DFT results

formula	space group	case	method	result
CrNbMo2O10	P21/m	u: Cr 2	r2SCAN+U with 2 eV on Cr	overpotential for the oxygen evolution reaction (OER) 0.49 V; reaction free energy of the OH* → O* step 1.53 eV; ΔG_OH* 1.72 eV
wolframite-type manganese molybdate	-	-	r2SCAN+U	overpotential for the oxygen evolution reaction (OER) 0.92 V; reaction free energy of the OH* → O* step 2.15 eV; ΔG_OH* 1.21 eV; absolute deviation of ΔG_O − ΔG_OH from 1.6 eV 0.55 eV
CrMoO4	I41md, #109	u: Mo 3.7	r2SCAN+U with 3.7 eV on Mo	overpotential for the oxygen evolution reaction (OER) 0.37 V; reaction free energy of the OH* → O* step 1.38 eV; ΔG_OH* 0.91 eV
RhVO4 (rhodium vanadate)	C2/m, #12	-	r2SCAN+U	overpotential for the oxygen evolution reaction (OER) 0.27 V; reaction free energy of the OH* → O* step 1.50 eV; ΔG_OH* 0.63 eV; absolute deviation of ΔG_O − ΔG_OH from 1.6 eV 0.10 eV
MnTa2O6 (manganese tantalate)	P42/mnm, #136	-	r2SCAN+U	overpotential for the oxygen evolution reaction (OER) 0.81 V; reaction free energy of the OH* → O* step 2.04 eV; ΔG_OH* 0.29 eV; absolute deviation of ΔG_O − ΔG_OH from 1.6 eV 0.44 eV
Fe2Ti3O9	C2/c, #15	-	r²SCAN	overpotential for the oxygen evolution reaction (OER) 1.51 V; reaction free energy of the OH* → O* step 2.74 eV; ΔG_OH* 0.82 eV; absolute deviation of ΔG_O − ΔG_OH from 1.6 eV 1.14 eV
CrVO3	R-3, #148	u: Cr 0 V 0	r2SCAN+U with 0 eV on Cr and 0 eV on V	overpotential for the oxygen evolution reaction (OER) 0.86 V; reaction free energy of the OH* → O* step 0.96 eV; ΔG_OH* -0.05 eV
inverse trirutile Cr2WO6	-	u: Cr 2.5	r2SCAN+U with 2.5 eV on Cr	overpotential for the oxygen evolution reaction (OER) 0.39 V; reaction free energy of the OH* → O* step 1.62 eV; ΔG_OH* 1.37 eV
Ge2VO6	P42/mnm, #136	-	r2SCAN+U	overpotential for the oxygen evolution reaction (OER) 0.84 V; reaction free energy of the OH* → O* step 1.20 eV; ΔG_OH* 0.25 eV; absolute deviation of ΔG_O − ΔG_OH from 1.6 eV 0.40 eV
Li2MnSiO4	Pmn21	face: (1 1 0)	r2SCAN+U	overpotential for the oxygen evolution reaction (OER) 0.61 V; reaction free energy of the OH* → O* step 1.84 eV; ΔG_OH* 0.43 eV
spinel iron orthogermanate	-	-	r2SCAN+U	overpotential for the oxygen evolution reaction (OER) 0.59 V; reaction free energy of the OH* → O* step 1.82 eV; ΔG_OH* 0.37 eV
delafossite CuRhO2	-	-	r²SCAN	overpotential for the oxygen evolution reaction (OER) 0.43 V; reaction free energy of the OH* → O* step 1.34 eV; ΔG_OH* 0.40 eV; absolute deviation of ΔG_O − ΔG_OH from 1.6 eV 0.26 eV
double perovskite Sr2CoUO6	-	u: Co 3.3	r2SCAN+U with 3.3 eV on Co	overpotential for the oxygen evolution reaction (OER) 0.68 V; reaction free energy of the OH* → O* step 1.91 eV; ΔG_OH* 0.66 eV
Ni4FeO5	I4/m, #87	-	r²SCAN	overpotential for the oxygen evolution reaction (OER) 0.70 V; reaction free energy of the OH* → O* step 1.20 eV; ΔG_OH* -0.11 eV
MnScAlO4	Pnma	-	r2SCAN+U	overpotential for the oxygen evolution reaction (OER) 0.57 V; reaction free energy of the OH* → O* step 1.80 eV; ΔG_OH* 0.55 eV; absolute deviation of ΔG_O − ΔG_OH from 1.6 eV 0.20 eV
MnVO4	I41md, #109	-	r2SCAN+U	overpotential for the oxygen evolution reaction (OER) 0.97 V; reaction free energy of the OH* → O* step 2.20 eV; ΔG_OH* 1.35 eV; absolute deviation of ΔG_O − ΔG_OH from 1.6 eV 0.60 eV
Ba6CaNi2W3O18	P-3m1, #164	-	r²SCAN	overpotential for the oxygen evolution reaction (OER) 0.42 V; reaction free energy of the OH* → O* step 1.65 eV; ΔG_OH* 0.67 eV; absolute deviation of ΔG_O − ΔG_OH from 1.6 eV 0.05 eV
Ni10Co5O16	R-3m	-	r2SCAN+U	overpotential for the oxygen evolution reaction (OER) 0.62 V; reaction free energy of the OH* → O* step 1.85 eV; ΔG_OH* 1.41 eV
FeTi3O7	P-1, #2	-	r²SCAN	overpotential for the oxygen evolution reaction (OER) 1.09 V; reaction free energy of the OH* → O* step 1.20 eV; absolute deviation of ΔG_O − ΔG_OH from 1.6 eV 0.40 eV
Fe2RhBO6	P212121, #19	face: (1 0 1)	r2SCAN+U	overpotential for the oxygen evolution reaction (OER) 0.78 V; ΔG_OH* 0.35 eV
TiVO4	C2/m, #12	face: (0 0 1)	r2SCAN+U	overpotential for the oxygen evolution reaction (OER) 0.97 V; reaction free energy of the OH* → O* step 1.43 eV; ΔG_OH* 0.20 eV
KMnW2O8	P-1	u: Mn 0 W 0	r2SCAN+U with 0 eV on Mn and 0 eV on W	overpotential for the oxygen evolution reaction (OER) 0.40 V; reaction free energy of the OH* → O* step 1.63 eV; ΔG_OH* 1.15 eV